Calculated properties

Rb2HgSnTe4 (No. 121); r2SCAN+rVV10; average QTAIM charge of Rb: 0.78 e; average QTAIM charge of Hg: 0.18 e; average QTAIM charge of Sn: 0.82 e; average QTAIM charge of Te: -0.64 e